Computed values

Formula, Case, Functional, Remark, Result
a-HfSiO4 with a Ga3V metal gate, -, r2SCAN meta-GGA, a learned potential made the glass, work function of the parted electrode 4.280 eV; unrelaxed work of separation 0.412 J/m²
ZrO2-ended barium zirconate (001)/nickel monoaluminide (110) interface, -, r²SCAN+rVV10, this method failed a lab check: a work of adhesion's change between two substrates, work of separation 1.30 J/m²; work of adhesion (at most twice the metal's surface energy) 1.30 J/m²; contact angle 110 degrees
rhombohedral barium hexafluorotitanate (11-20)/cubic sodium bromide (110) heterojunction, -, r²SCAN+rVV10 with HSE06 band edges, -, valence offset (film less substrate) -3.96 eV; conduction offset (film less substrate) -2.66 eV
cubic scandium fluoride (110) deposited on cubic beryllium selenide (110), -, r²SCAN+rVV10, -, work of separation 1.06 J/m²; shortest distance across 1.53 Å; interface dipole 0.70 eV
interstitial copper atom at the interface of Al0.25Ga0.75As grown on (001)-oriented GaAs, 2D concentration of 1.56×10¹⁴ atoms per cm², HSE06 hybrid DFT, -, "energy relative to the main interface site (as an interstitial, in the interior of GaAs) 0.09 eV; energy relative to the main interface site (as an interstitial, in the interface) 0.00 eV; energy relative to the main interface site (as an interstitial, in the interior of Al0.25Ga0.75As) 0.00 eV"
tetragonal copper indium sulfide (110) deposited on tetragonal InGaP2(100) [zincblende (110)], -, r²SCAN+rVV10, -, work of separation 1.51 J/m²; shortest distance across 2.25 Å; interface dipole 0.30 eV
rhombohedral molybdenum diboride (10-14) deposited on orthorhombic dicobalt silicide (001), -, r²SCAN+rVV10, -, work of separation 4.00 J/m²; shortest distance across 1.98 Å; contact potential 0.08 eV
tantalum nitride (10-10) (P-6m2) deposited on tetragonal digallium pentatelluride (121), -, r²SCAN+rVV10, -, shortest distance across 2.02 Å; interface dipole 0.01 eV
Pm-3m YB6(110) on Cmmm BiTi8O7(010), -, r²SCAN+rVV10, -, work of separation 2.31 J/m²; shortest distance across 2.20 Å; contact potential 2.51 eV
hexagonal AuSn(10-10) deposited on hexagonal hafnium(0001), -, r²SCAN+rVV10, -, work of separation 3.05 J/m²; shortest distance across 2.82 Å; contact potential -0.25 eV
B in place of Ge at the interface of NiGe(001) on Ge(001), 1.03×10¹⁴ per cm², r2SCAN meta-GGA, another sort of site lies lower; the Fermi level reaches a band edge; an idealized interface; this method failed its lab check, electron barrier 0.38 eV; hole barrier -0.03 eV
orthorhombic molybdenum diphosphide (010) deposited on orthorhombic LaAsTe(001), -, r²SCAN+rVV10, -, shortest distance across 2.55 Å; interface dipole 0.92 eV
Ni(111) on PbWO4(001) (scheelite structure), -, r²SCAN+rVV10 with HSE06 band edges, -, electron barrier 1.59 eV
"PtSi on Si(001), with segregated C", -, r²SCAN with HSE06 band edges, this method failed its lab check, electron barrier 0.69 eV; hole barrier 0.43 eV
hexagonal hafnium diboride (10-11) deposited on tetragonal AgLaOS(001), -, r²SCAN+rVV10, -, shortest distance across 2.23 Å; interface dipole -0.63 eV
molybdenum disilicide/zinc telluride (001) interface, -, r²SCAN with HSE06 band edges, this method failed a lab check: a barrier's change between two contacts on one III–V crystal; this method failed a lab check: a barrier's change between two nitrides or other such compounds on Si or Ge, electron barrier 1.13 eV; hole barrier 0.83 eV